First-principles data

RPBE//rev-vdW-DF2 gives CH3CH2OH* + I* → CH3CH2O* + HI* on Mo(110) a transition-state energy relative to the separately adsorbed reactants of 1.41 eV.
optB88-vdW//rev-vdW-DF2 gives the Langmuir–Hinshelwood step cyclo[C(CHCH)CHCHCHCHCH](a) + O(a) → cyclo[C(CHC)CHCHCHCHCH](a) + OH(a) over Ru(10-11) (remark: the same calculation in rev-vdW-DF2 missed its lab check) a transition-state energy relative to the separately adsorbed reactants of 1.37 eV.